Boltzmann equation in r2SCAN run on chalcopyrite Ga2AsP (space group I-42d), temperature: 300 finished: κ_l,avg at T = 300 K (r²SCAN) = 40.8 W m-1 K-1, lowest principal lattice thermal conductivity at 300 K from the phonon Boltzmann equation with r2SCAN force constants = 40.17 W m-1 K-1, highest-to-lowest directional ratio of lattice thermal conductivity κ_l at 300 K obtained by solving the BTE with r2SCAN force constants = 1.02, mean relative phonon linewidth at 300 K (BTE, r2SCAN) = 0.53 %, relative coherence contribution to the lattice thermal conductivity at 300 K (BTE, r2SCAN) = 0.63 % [lab value: GaP0.5As0.5 (alloy, F-43m): thermal conductivity = 0.14 W/(cm K) (polycrystal, 273 K, Te-, Se- or Si-doped, n = 2-4e18 cm-3)]
linear response in r2SCAN run on MoPd7 (space group C2/m), spin-orbit: if heavy finished: λ_e-ph = 0.24
DFT-r2SCAN run on hexagonal magnesium manganese boride (Mg₄MnB₁₀) (space group P6/mmm, #191) finished: middle principal plasma frequency normalised by the highest = 1, solar absorption efficiency of a flat surface = 42 %, visible light transmittance of a film 200 nm thick = 0.00 %, plasmonic quality factor −ε_1/ε_2 at 555 nm = 0.00, R at 555 nm = 44 %, polarization-dependent reflectance difference (555 nm) = 5 points
DFT-r2SCAN run on orthorhombic hafnium zirconium nitride (Hf₂ZrN₄) (space group Pnma, #62), (201) facet finished: valence band maximum below the vacuum level = 5.12 eV
DFT-HSE06 run on rhombohedral Zn₂GeO₄ finished: high-frequency relative permittivity = 3.04, frequency of the lowest-lying optic mode at the zone centre = 68 1/cm, maximum phonon frequency ω_max at Γ (with NAC) = 824 1/cm
r2SCAN+U run on monoclinic LiTi(HAsO₄)(AsO₄) (space group Pc, #7) finished: magnetization M = 0.00 Bohr magnetons per atom
r2SCAN, with independent particles run on Ruddlesden-Popper Sr₂IrO₄ finished: extinction coefficient k of the film at 193 nm = 0.80, film refractive index at 193 nm = 2.44, thickness giving an optical density (OD) of 3 at a wavelength of 193 nm = 129 nm
r2SCAN, for the best-conducting or the mean polarisation run on tetragonal Mn₄Co₅Ga intermetallic (space group P4/mmm, #123) (remark: above a zero of ε1 at 1.55 eV that is too damped to count) finished: ħω_p of the lowest plasmon (most conductive polarisation or polarisation average) = 15.82 eV
DFT-PBEsol run on tetragonal RbAu₃Sn₄ intermetallic (space group P4/mmm, #123) finished: electron-phonon resistivity at 300 K = 23.8 uOhm cm
DFT-r2SCAN run on orthorhombic hafnium aluminum germanide (Hf₂AlGe₃) (space group Amm2, #38) finished: magnetization M = 0.00 Bohr magnetons per atom
an optimally tuned hybrid (PBE-based) run on Lu2MoO6 (space group C2/c) finished: tuned short-range exact-exchange mixing parameter = 29.2 %, spread of the Wannier function used for tuning = 1.16 Å²
PBEsol, with independent particles run on monoclinic zirconium zinc oxide (Zr₄Zn₂O) (space group C2/m, #12), gap: HSE06 finished: thickness giving an optical density (OD) of 3 at a wavelength of 193 nm = 62 nm, film refractive index at 193 nm = 1.59, extinction coefficient k of the film at 193 nm = 1.75
DFT-r2SCAN run on orthorhombic barium indium telluride (BaIn₂Te₄) (space group Cccm, #66) finished: r2SCAN-BTE phonon thermal conductivity at 300 K, maximised over all directions = 1.79 W m-1 K-1
a fit to the RPA's screening (on r2SCAN's bands) run on orthorhombic bismuth zinc vanadium oxide (BiZn₂VO₆) (space group Pnma, #62) finished: range-separation parameter of the model dielectric function = 1.35 Å⁻¹
Boltzmann equation in r2SCAN, with Ag's mass set to 63.5 run on pirquitasite (Ag₂ZnSnS₄) (space group I4̄, #82), temperature: 300, grain: 20, mass of: Ag, mass: 63.5 finished: κ_l,avg (T = 300 K, grain size 20 nm, BTE/r2SCAN, mass of one species altered) = 0.68 W m-1 K-1
DFT-r2SCAN run on clinopyroxene CaMgGe₂O₆ finished: shear modulus of elasticity = 59 GPa, modulus of elasticity in tension = 148 GPa